At the r2SCAN+U+rVV10 level, CoI4NaRb (space group P21/m) shows a largest spin moment within a sphere of 2.58 μB.
At the DFT-r2SCAN level, Pd2PtSr2 (space group C2/c) shows a colour CIELAB (L*) of 73, a colour CIELAB (a*) of 1, a colour CIELAB (b*) of 0.00 and a colour CIELAB (C*) of 1.
According to DFT-r2SCAN, the 193Ir Mössbauer spectrum of La6IrZn5 (space group Cmmm) has an isomer shift against Ir metal (Ir) of 2.28 mm/s.
According to DFT-r2SCAN, AsGa3S3 (space group Cm) has an elastic constant (C44) of 33.6 GPa, an elastic constant (C55) of 20.5 GPa, an elastic constant (C66) of 18.8 GPa, an elastic constant (C15) of -2.4 GPa, an elastic constant (C25) of 2.6 GPa and an elastic constant (C35) of -13.3 GPa.